Calculated properties

With rev-vdW-DF2//r²SCAN+rVV10, we obtain for the removal of one surface atom as AlF3(g) on AlN(10-10), with one F on each top Al and one H on each top N, after replacing 6.5 N per nm² by 3 F each (0.93 nm^2 surface supercell) (remark: not checked against measurements; a rebuilt layer, which a real surface needn't reach; an upper bound) a removal energy of the most easily removed site found, with surface species providing any ligands of 2.85 eV. With B2GP-PLYP-D3(BJ)//ωB97X-D3(BJ), we obtain for the gas-phase dissociation ZrCpH2 → ZrCpH + H (remark: not checked against measurements) a dissociation energy at 0 K of 2.90 eV. With HSE06-D3(BJ)//r²SCAN+rVV10, we obtain for the reaction O-H* + SiMe3(NMe2) → O-SiMe3* + HNMe2 (first ligand exchange) on hydroxylated (001) surface of anatase TiO2, bearing 4.7 terminal OH groups per square nanometre (periodic surface cell, 1.28 nm²) (remark: not checked against measurements) a ΔE_rxn from the separated reactants to the separated products of -1.17 eV, a reaction energy ΔE, separated reactants → adsorbed products (before desorption) of -1.61 eV and a ΔE_des of the gaseous product of 0.44 eV. Calculations on the etch step (*O)2TiF2 + HF(g) → (*O)TiF3 + *OH (HF breaking the Ti-O back bond; once the site has reacted with 1 HF; Ti in place of the reacting Si atom; the site also has a dative bond to *OH) on OH-terminated SiO2(101) (α-cristobalite, single silanols, 4.9 OH nm⁻²) (supercell cross-section 1.63 nm²) with rev-vdW-DF2//r²SCAN+rVV10 (remark: not checked against measurements; other bonds change too) yield a reaction energy at the most favourable site found (product relative to separated reactants) of -0.48 eV. With a collision-limit estimate on r²SCAN-D4//PBE0-D3(BJ), we obtain for the gas-phase reaction SiMe3(iPr-amd) → SiMe3 + iPr-amd (iPr-amd: N,N'-diisopropylacetamidinato) (remark: not checked against measurements) a log₁₀ of the upper-bound high-pressure-limit rate coefficient in s⁻¹ at 200 °C of -17.5, a log₁₀ of the upper-bound high-pressure-limit rate coefficient in s⁻¹ at 300 °C of -10.8 and a log₁₀ of the upper-bound high-pressure-limit rate coefficient in s⁻¹ at 400 °C of -6.1. Calculations on an O atom (bonded to 2 In, 1 Ga and 1 Zn; 2.44 Å from the defect) at interstitial H (charge -1; as H on metal; nearest metals Ga at 1.7 Å, Zn at 1.8 Å, Zn at 2.6 Å, In at 3.0 Å and Ga at 3.1 Å) in a-InGaZnO4 (cooling rate 270 K/ps) with r2SCAN (remark: such values missed their lab check; a learned potential made the glass; usually not the lowest form at this charge) yield an electric quadrupole coupling constant C_Q of the O-17 nucleus of 1.86 MHz and an electric-field-gradient (EFG) asymmetry η of 0.75. With HSE06 on r²SCAN geometries, we obtain for an O atom (bonded to 2 In and 2 Zn; 2.94 Å from the defect) at an O vacancy holding one H (charge -1; as H on metal; the missing O was bonded to 3 In and 1 Ga; nearest metals In at 1.6 Å, In at 1.7 Å, In at 2.5 Å, In at 3.3 Å and In at 3.4 Å) in amorphous oxide with a metal composition of In:Ga:Zn = 4:1:1 (remark: such values missed their lab check; a learned potential made the glass; it may ionize in a larger cell; metals trap two of the electrons, and in HSE06 such forms are almost never as stable as charge +1) an electric quadrupole coupling constant C_Q of the O-17 nucleus of -2.01 MHz. With RPBE//rev-vdW-DF2, we obtain for SiC(CH3)(NCH3)2* decomposition to Me-amd* and Si* over Ru(10-11) (Me-amd: N,N'-dimethylacetamidinate) (remark: not checked against measurements) a ΔrE for separately adsorbed species of -1.49 eV. With r²SCAN ΔSCF, we obtain for a Ga atom (neighbours O at 1.90, 1.92, 1.96 and 1.99 Å; H at 1.74 Å; nearest metal In at 3.07 Å; 1.74 Å from the defect) at an O vacancy holding one H (charge +1; as H on metal; the missing O was bonded to 3 In and 1 Ga; nearest metals Ga at 1.8 Å, In at 2.2 Å, In at 2.3 Å, In at 2.3 Å and In at 3.4 Å) in amorphous In-Ga-Zn oxide (In:Ga:Zn = 5:1:3) (remark: not checked against measurements; a learned potential made the glass; without the cell's charged background, about 0.2 eV higher per unit of positive charge) an EB(Ga 2p) − ⟨EB(Ga 2p, defect-free film)⟩ of 0.19 eV. With scalar-relativistic ωB97M-V, we obtain for an isolated system of one neutral scandium atom and one neutral bromine atom (most stable electronic state found, E = 0 for the dissociated atoms) (remark: not checked against measurements) a potential energy of interaction with the atoms 0.6 Å apart of 731.5 eV, a potential energy of interaction with the atoms 0.7 Å apart of 452.1 eV, a potential energy of interaction with the atoms 0.8 Å apart of 292.5 eV, a potential energy of interaction with the atoms 0.9 Å apart of 191.3 eV, a potential energy of interaction with the atoms 1 Å apart of 125.1 eV and a potential energy of interaction with the atoms 1.1 Å apart of 82.48 eV. With ωB97X-D3(BJ), we obtain for gaseous Al(vinyl)2⁻ (singlet, anion of: divinylaluminium) a distance from central Al to ligand C of 2.052 Å and a θ(C–Al–C) of 97 degrees. With r²SCAN+rVV10, we obtain for the reaction GaMe3 → GaMe2* + Me* (dissociative adsorption) on bare Si(100), with buckled dimers (p(2×2)) (slab area 1.18 nm² per cell) (remark: its k-points omit Γ, so the gap may be too wide) an ε_HOMO of the starting slab relative to the vacuum level of -5.34 eV and an energy of the slab's lowest unoccupied state relative to the vacuum level before reaction of -4.90 eV. Calculations on the reaction In* + 3 HCl(g) + NH3(g) → In vacancy holding 3 H + InCl3(NH3)(g) at a top In atom (originally bonded to 5 O) on clean In2O3(111) slab with the bixbyite structure (1.78 nm^2 surface supercell) with HSE06-D3(BJ)//r²SCAN+rVV10 (remark: not checked against measurements; the last uptake includes an O atom's return to its site) yield an energy of the overall reaction per atom removed of -2.74 eV. Calculations on the gas-phase reaction Al(N(CH3)2)2(dmap) → Al(CH3NCH2CH(CH3)O)(N(CH3)2)2 + CH3 (dmap: 1-dimethylamino-2-propoxide) with a collision-limit estimate on PBE0-D3(BJ) with Lindemann falloff (remark: not checked against measurements) yield an upper-limit log10 k (k in s⁻¹) at 300 °C with 100 Pa of N2 as bath gas of -7.1. Calculations on the aqueous etch step in which H2O, aided by the F⁻ ion, breaks the Si-O bond of the SiO2 model cluster SiF3-OSiH3 (3 extra explicit H2O, [etchant] = 1 M, associative pathway) with ωB97M-V/SMD//B3LYP-D4 (remark: this method missed its lab check) yield an Eel(reactant complex) − Eel(separated reactants) of -30.5 kJ/mol, an electronic energy of intermediate 1 (adduct) referenced to the infinitely separated reactants of -103.7 kJ/mol, a TS2 electronic energy referenced to the free reactants (Si-O bond-forming step) of -84.6 kJ/mol, a ΔEel(separated reactants → adduct IM2) of -111.6 kJ/mol, a ΔE‡ of TS3 for 2 H transfers, measured from the separated reactants of -71.9 kJ/mol and an electronic energy of the adduct (third intermediate) referenced to the infinitely separated reactants of -78.1 kJ/mol. Calculations on the aqueous cleavage of the Si-O bond of SiF3-OSi(OH)3 (a cluster model of SiO2) by H2F3⁻ (3 further explicit waters, etchant at 1 mol/L, associative path) with ωB97M-V/SMD//B3LYP-D4 (remark: this method missed its lab check) yield an Eel(reactant complex) − Eel(separated reactants) of -65.9 kJ/mol, a relative electronic energy of TS1 (Si–F bond forming, separated reactants = 0) of -61.8 kJ/mol, an electronic energy of intermediate 1 (adduct) referenced to the infinitely separated reactants of -101.3 kJ/mol, an electronic energy of the second transition state relative to the separated reactants (Si-F forms and H transfer) of -88.2 kJ/mol, a ΔEel(separated reactants → adduct IM2) of -119.5 kJ/mol and an electronic energy ΔE of the third TS (transfer of H) measured from the isolated reactants of -119.3 kJ/mol. Calculations on tetragonal (P42/nmc) ZrO2 with La on 6.25% of the cation sites, compensating vacancies on 1.56% of the O sites and uncompensated vacancies on 1.56% of the O sites (stress-free, one quasi-random Zr30La2O62 cell) with r2SCAN (remark: the same calculation in r2SCAN+rVV10 missed its lab check) yield an energy relative to the polar o-phase (Pca2_1) of -4.3 meV per formula unit. Calculations on Mn substituting for Ru at the Σ3 (112)[1-10] symmetric tilt grain boundary in CsCl-type RuAl (1.15 solute atoms per nm²) with LDA + Landauer transport (remark: the same calculation in r2SCAN missed its lab check on pure metals' clean boundaries; what a magnetic solute adds depends strongly on the functional; may not be converged) yield a RA of the spin-up channel alone of 1.42 fΩ m² and a RA_↓ of 1.57 fΩ m². Calculations on the gas-phase reaction Cd(NH2)2 → Cd(NH2) + NH2 with PBE0-D3(BJ) (remark: not checked against measurements) yield a BDE_298 of 276.7 kJ/mol and a reaction entropy at a temperature of 298 K and a pressure of 1 bar of 153 J/(mol K). With LDA on r²SCAN+rVV10 geometries, we obtain for a substitutional Mo atom occupying the Nb site at the (11-20) wall between 180° domains in R3c LiNbO3 (Y wall, q = +1, defect at rhombohedral fractional coordinates (0, 0, 0) of the non-polar parent, wall area per defect 82 Å²) (remark: not checked against measurements; uncorrected for its images' field, which can attract the wall) an Eb to the domain wall (positive if attractive) of -0.025 eV and a magnitude of ΔE between the domains on either side of the wall of 0.002 eV. Calculations on an O atom (in C8H10O2Ru; bonded to C; one of 2 alike) of the adsorbed product of the step Ru(dmbd)(CO)3 → Ru(dmbd)(CO)2* + CO (dmbd = 2,3-dimethylbutadiene) on hydroxylated α-Al2O3(0001), with 15.3 bridging OH per nm² (coverage 0.73 per nm²) with r²SCAN ΔSCF on r²SCAN+rVV10 geometries (remark: not checked against measurements; the product may have lower forms) yield a core-level O 1s binding-energy shift (relative to O bonded to C in gaseous Ru(dmbd)(CO)3) of -1.47 eV, an initial-state part of the O 1s shift (relative to O bonded to C in gaseous Ru(dmbd)(CO)3) of -0.67 eV and a final-state (screening) part of the O 1s shift (relative to O bonded to C in gaseous Ru(dmbd)(CO)3) of -0.80 eV. With DD-PBE0, we obtain for an O vacancy in amorphous Ga2O3 (180-atom sample no. 3, Fermi level at the conduction band minimum, against ½O2) (remark: a learned potential made the glass; not checked against measurements) a site-minimum formation energy, charge +2 of 4.59 eV and a site-minimum formation energy, charge 0 of 3.05 eV. With r²SCAN on r²SCAN+rVV10 geometries, we obtain for an F atom (in C2F3O2; bonded to C; one of 3 alike) of reacted CF3COOH (split into C2F3O2 (on Ti) and H (on N)) on clean TiN(100) slab (adsorbate coverage of 0.86 per nm²) (remark: other products may be lower; the hole is probably overscreened in this small cell; a charge-transfer final state, so the main line may lie higher) a Bader atomic charge q(F) in the core-hole final state, hole charge counted of 0.02 e and a ΔN_Bader of the adsorbate (core-hole state minus ground state, overestimates charge transfer) of 0.67. With r2SCAN, we obtain for an O atom (bonded to 4 Zn; 2.64 Å from the defect) at an O vacancy (charge +2; the missing O was bonded to 1 In and 3 Zn; nearest metals Zn at 1.7 Å, In at 2.0 Å, Zn at 2.6 Å, Zn at 3.1 Å and Zn at 3.2 Å) in amorphous ternary oxide containing indium and zinc in a mole ratio of 1 to 3 (remark: not checked against measurements; a learned potential made the glass; without the cell's charged background, about 0.2 eV higher per unit of positive charge; with the core hole its sign may differ) an initial-state ΔBE(O 1s) vs. the O mean in the defect-free film of -0.12 eV and an initial-state ΔBE(O 1s) vs. the same atom without the defect of 0.02 eV.